Computed values

r2SCAN run on ordered SrSe₀.₂₅Te₀.₇₅ (#65) finished: bulk modulus = 37 GPa
MACE-MPA-0 (machine-learned potential) run on TaAu5 (Cmmm) (remark: doubtful: it relaxed to a cell whose proportions differ from the given one's by over 8%) finished: bulk modulus = 151 GPa
PET-OMat-S (machine-learned potential) run on HfSi3C4 (P-43m), Imm2 order with 50% unlike pairs finished: bulk modulus = 184 GPa
PBEsol run on Zr₃GeN (#63) finished: bulk modulus = 169 GPa